When trigonal Ga2In5SbN8 (#156) is calculated with MACE-MPA-0 (machine-learned potential), the formation energy is 0.04 eV/atom.